[Buckingham (force field)] rutile TiO₂ (P4₂/mnm, no. 136), at 4.5 GPa: enthalpy relative to the Fd-3m structure = -920.3 meV/atom